In-site vacancy near the interface of Al₂O₃ atop In-terminated InP(001), 6.5 Å into the InP from interface 1, the upper cation-terminated (001) face of InP against Al2O3, at a site bonded to 4 P by HISS (remark: one site in one model; the defect moves or rebonds away from this site; not converged with the cell's size; the same calculation in HSE06 missed its lab check) → energy of the +1/-3 transition level relative to the valence-band edge of InP 1.33 eV
vacant As site close to the coherent, pseudomorphic In₀.₅Ga₀.₅As/InP(001) interface, 6.6 Å into the In0.5Ga0.5As from interface 1, at a site bonded to 2 Ga + 2 In by HSE06 (remark: one site in one model; one charge is only metastable; not converged with the cell's size; this method missed its lab check) → energy of the 0/-1 transition level relative to the valence-band edge of InP 1.15 eV, E_CBM(InP) − ε(0/-1) 0.17 eV, energy of the -1/-2 transition level relative to the valence-band edge of In₀.₅Ga₀.₅As 1.16 eV, E_CBM(In₀.₅Ga₀.₅As) − ε(-1/-2) -0.65 eV, energy of the -1/-2 transition level relative to the valence-band edge of InP 1.63 eV, E_CBM(InP) − ε(-1/-2) -0.31 eV